DFT results

With PBEsol+DMFT, we obtain for Mn3Bi (Cmcm, no. 63) a largest lasting moment of a d shell in the paramagnet of 3.758 μB and a largest instantaneous moment of a d shell of 3.849 μB. Calculations on Sc4TeSe5 (C2, no. 5) with DFT (r2SCAN) yield a volume of 25.4 Å³/atom. With AM05, we obtain for Mg3Hg2SeTe4 (R3m, no. 160) (+1% biaxial strain in the (0001) plane) a computed smallest direct gap of 0.638 eV. Calculations on V8O15 (P-1, no. 2) (+2.25% uniaxial strain along [010]) with hybrid DFT (HSE06) (remark: doubtful) yield a computed band gap of 0.36 eV.